Li2OsVO6 [R3]
functional: r2SCAN+U
density: 6.13 g/cm³
energy above competing phases: 67 meV/atom